Simulation summary

Compound & Space group & Case & Theory & Remark & Formation energy per atom [eV atom⁻¹] \\
\hline
rhombohedral Pb$_7$S$_4$Se$_3$ & #166 & R-3m order with 29% unlike pairs & RPBE & - & -0.51 \\
orthorhombic TaTiN$_2$ & #44 & - & rSCAN & doubtful: it includes the strain energy of another functional's geometry & -1.49 \\